Simulation summary

* a-In₂O₃, In atom (with a share of the trapped electrons; neighbours O at 2.15, 2.18, 2.19 and 2.32 Å; nearest metal In at 2.88 Å; 2.01 Å from the defect) at an O vacancy (charge 0; the missing O was bonded to 3 In; nearest metals In at 1.8 Å, In at 2.0 Å, In at 2.6 Å, In at 3.5 Å and In at 3.8 Å): LAK on r2SCAN geometries (remark: such values missed their lab check, which had only other elements; a learned potential made the glass; the structure isn't a minimum in HSE06; the sign means little, as η is near 1) QCC C_Q for In-115 233 MHz, η (EFG) 0.95
* amorphous InGaZnO_x (In/Ga/Zn molar ratio 4/1/1), In atom (bonded to 6 O at 2.13 to 2.35 Å) (the higher in coupling of 2 such), non-defective cell, melt-quench realization 5: LAK on r2SCAN geometries (remark: such values missed their lab check, which had only other elements; a learned potential made the glass) QCC C_Q for In-115 241 MHz
* a-In-Ga-O (cation ratio In:Ga = 1:5), In atom (neighbours O at 2.05, 2.11, 2.11, 2.11 and 2.25 Å; nearest metal Ga at 2.97 Å; 2.6 Å from the defect) at interstitial H (charge +1; as a hydroxyl; nearest metals Ga at 2.5 Å, In at 2.6 Å, Ga at 2.6 Å, In at 2.6 Å and Ga at 2.7 Å): LAK on r2SCAN geometries (remark: such values missed their lab check, which had only other elements; a learned potential made the glass) QCC C_Q for In-115 188 MHz, η (EFG) 0.70
* a-In-Zn-O (cation ratio In:Zn = 5:1), In atom (bonded to 5 O; 2.65 Å from the defect) at interstitial H (charge -1; as a hydroxyl; nearest metals Zn at 2.6 Å, In at 2.6 Å, In at 2.7 Å, In at 2.8 Å and In at 2.8 Å): HSE06 on r2SCAN geometries (remark: such values missed their lab check, which had only other elements; a learned potential made the glass; it may ionize in a larger cell; metals trap two of the electrons, and in HSE06 such forms are almost never as stable as charge +1; includes a lasting rearrangement of the glass) QCC C_Q for In-115 330 MHz
* amorphous InGaZnO_x (In/Ga/Zn molar ratio 10/1/1), In atom (bonded to 6 O at 2.10 to 2.41 Å), non-defective cell, melt-quench realization 5: LAK on r2SCAN geometries (remark: such values missed their lab check, which had only other elements; a learned potential made the glass) QCC C_Q for In-115 226 MHz
* amorphous InGaZnO_x (In/Ga/Zn molar ratio 2/1/2), In atom (neighbours O at 2.10, 2.10, 2.15, 2.27, 2.34 and 2.34 Å; nearest metal Zn at 2.89 Å; 3.76 Å from the defect) at interstitial H (charge +1; as a hydroxyl; nearest metals Zn at 2.5 Å, Ga at 2.5 Å, Zn at 2.5 Å, In at 2.7 Å and In at 2.7 Å): HSE06 on r2SCAN geometries (remark: such values missed their lab check, which had only other elements; a learned potential made the glass; includes a lasting rearrangement of the glass) QCC C_Q for In-115 -290 MHz, η (EFG) 0.59
* a-In-Ga-O (cation ratio In:Ga = 1:1), In atom (bonded to 6 O; 3.51 Å from the defect) at an O vacancy (charge +2; the missing O was bonded to 3 In; nearest metals In at 2.7 Å, In at 2.7 Å, Ga at 2.8 Å, In at 2.9 Å and In at 3.2 Å): r2SCAN meta-GGA (remark: such values missed their lab check, which had only other elements; a learned potential made the glass) QCC C_Q for In-115 254 MHz, η (EFG) 0.27
* amorphous In-Ga-Zn oxide (In:Ga:Zn = 1:4:1), In atom (with a share of the trapped electrons; neighbours O at 2.07, 2.19, 2.24 and 2.32 Å; nearest metal Ga at 2.61 Å; 3.93 Å from the defect) at interstitial H (charge -1; as a hydroxyl; nearest metals Ga at 2.3 Å, Ga at 2.4 Å, Ga at 2.6 Å, Ga at 2.7 Å and Ga at 2.8 Å): LAK on r2SCAN geometries (remark: such values missed their lab check, which had only other elements; a learned potential made the glass; metals trap two of the electrons, and in HSE06 such forms are almost never as stable as charge +1; includes a lasting rearrangement of the glass) QCC C_Q for In-115 225 MHz, η (EFG) 0.88
* amorphous In-Ga-Zn oxide (In:Ga:Zn = 3:1:1), In atom (bonded to 5 O; to 6 O without the defect; 3.34 Å from the defect) at interstitial H (charge +1; as a hydroxyl; nearest metals In at 2.6 Å, In at 2.6 Å, In at 2.6 Å, Ga at 2.7 Å and In at 2.8 Å): HSE06 on r2SCAN geometries (remark: such values missed their lab check, which had only other elements; a learned potential made the glass; includes a lasting rearrangement of the glass) QCC C_Q for In-115 -342 MHz
* a-In-Zn-O (cation ratio In:Zn = 2:1), In atom (bonded to 6 O at 2.11 to 2.33 Å), non-defective cell, melt-quench realization 7: LAK on r2SCAN geometries (remark: such values missed their lab check, which had only other elements; a learned potential made the glass) QCC C_Q for In-115 190 MHz
* amorphous InGaZnO_x (In/Ga/Zn molar ratio 2/3/1), In atom (bonded to 6 O; 3.97 Å from the defect) at interstitial H (charge -1; as a hydroxyl; nearest metals Zn at 2.3 Å, Zn at 2.4 Å, Ga at 2.5 Å, Ga at 2.6 Å and Zn at 2.7 Å): r2SCAN meta-GGA (remark: such values missed their lab check, which had only other elements; a learned potential made the glass; metals trap two of the electrons, and in HSE06 such forms are almost never as stable as charge +1) QCC C_Q for In-115 -232 MHz, η (EFG) 0.70
* a-In-Zn-O (cation ratio In:Zn = 1:2), In atom (bonded to 5 O and 1 H; to 6 O without the defect; 2.37 Å from the defect) at an O vacancy with one H 2.5 Å away (charge -1; as H on metal; the missing O was bonded to 1 In and 3 Zn; the metals nearest to the vacant site are In at 1.6 Å, Zn at 1.8 Å, Zn at 1.8 Å, Zn at 2.1 Å and In at 3.4 Å): r2SCAN meta-GGA (remark: such values missed their lab check, which had only other elements; a learned potential made the glass; it may ionize in a larger cell; metals trap two of the electrons, and in HSE06 such forms are almost never as stable as charge +1) QCC C_Q for In-115 280 MHz, η (EFG) 0.29
* a-InGaZnO₄ (low density, 4.75 g/cc), In atom (neighbours O at 2.09, 2.09, 2.25 and 2.34 Å; H at 1.74 Å; nearest metal Zn at 3.03 Å; 1.74 Å from the defect) at two interstitial H from a split H2 (charge 0; as one H on metal and a hydroxyl; the metals nearest to either H are In at 1.7 Å, Zn at 2.4 Å, Zn at 2.4 Å, In at 2.8 Å and Zn at 3.4 Å): LAK on r2SCAN geometries (remark: such values missed their lab check, which had only other elements; a learned potential made the glass; the structure isn't a minimum in HSE06) QCC C_Q for In-115 -358 MHz, η (EFG) 0.69
* a-In-Zn-O (cation ratio In:Zn = 1:1), In atom (bonded to 6 O at 2.09 to 2.30 Å), non-defective cell, melt-quench realization 6: LAK on r2SCAN geometries (remark: such values missed their lab check, which had only other elements; a learned potential made the glass) QCC C_Q for In-115 -149 MHz
* amorphous In-Ga-Zn oxide (In:Ga:Zn = 3:2:1), In atom (bonded to 6 O; 3.95 Å from the defect) at an O vacancy holding one H (charge +1; as H on metal; the missing O was bonded to 1 In, 1 Ga and 1 Zn; nearest metals Ga at 1.8 Å, In at 2.1 Å, Zn at 2.3 Å, Ga at 3.1 Å and In at 3.7 Å): LAK on r2SCAN geometries (remark: such values missed their lab check, which had only other elements; a learned potential made the glass) QCC C_Q for In-115 -206 MHz
* a-In-Ga-O (cation ratio In:Ga = 3:1), In atom (bonded to 6 O; 3.12 Å from the defect) at interstitial H (charge -1; as H on metal; nearest metals In at 1.8 Å, In at 2.0 Å, Ga at 2.9 Å, In at 3.1 Å and In at 3.3 Å): r2SCAN meta-GGA (remark: such values missed their lab check, which had only other elements; a learned potential made the glass; usually not the lowest form at this charge) QCC C_Q for In-115 -159 MHz, η (EFG) 0.66
* a-In-Ga-O (cation ratio In:Ga = 2:1), In atom (bonded to 5 O at 2.02 to 2.22 Å), non-defective cell, melt-quench realization 7: r2SCAN with semicore states (remark: such values missed their lab check, which had only other elements; a learned potential made the glass) QCC C_Q for In-115 345 MHz
* amorphous In-Ga-Zn oxide (In:Ga:Zn = 2:1:1), In atom (bonded to 5 O; to 6 O without the defect; 2.13 Å from the defect) at an O vacancy with one H 2.6 Å away (charge -1; as H on metal; the missing O was bonded to 2 In and 2 Zn; the metals nearest to the vacant site are Zn at 1.6 Å, In at 1.9 Å, In at 2.1 Å, Zn at 2.5 Å and Zn at 3.5 Å): r2SCAN meta-GGA (remark: such values missed their lab check, which had only other elements; a learned potential made the glass; metals trap two of the electrons, and in HSE06 such forms are almost never as stable as charge +1) QCC C_Q for In-115 -133 MHz, η (EFG) 0.29
* a-In-Zn-O (cation ratio In:Zn = 1:3), In atom (bonded to 5 O; 2.83 Å from the defect) at interstitial H (charge +1; as a hydroxyl; nearest metals Zn at 2.3 Å, In at 2.5 Å, In at 2.5 Å, In at 2.7 Å and In at 2.8 Å): r2SCAN meta-GGA (remark: such values missed their lab check, which had only other elements; a learned potential made the glass) QCC C_Q for In-115 69 MHz, η (EFG) 0.88
* a-In-Ga-O (cation ratio In:Ga = 1:2), In atom (bonded to 6 O; to 5 O without the defect; 2.01 Å from the defect) at an O vacancy with two H 3.5 and 4.1 Å away (charge 0; as two H on metals; the missing O was bonded to 1 In and 2 Ga; the metals nearest to the vacant site are Ga at 2.0 Å, In at 2.0 Å, Ga at 2.3 Å, In at 3.0 Å and In at 3.5 Å): HSE06 on r2SCAN geometries (remark: such values missed their lab check, which had only other elements; a learned potential made the glass) QCC C_Q for In-115 -273 MHz
* amorphous InGaZnO_x (In/Ga/Zn molar ratio 2/1/3), In atom (bonded to 6 O at 2.10 to 2.39 Å), non-defective cell, melt-quench realization 3: r2SCAN with semicore states (remark: such values missed their lab check, which had only other elements; a learned potential made the glass) QCC C_Q for In-115 153 MHz
* amorphous InGaZnO_x (In/Ga/Zn molar ratio 1/2/1), In atom (bonded to 5 O at 2.15 to 2.22 Å), non-defective cell, melt-quench realization 7: LAK on r2SCAN geometries (remark: such values missed their lab check, which had only other elements; a learned potential made the glass) QCC C_Q for In-115 -158 MHz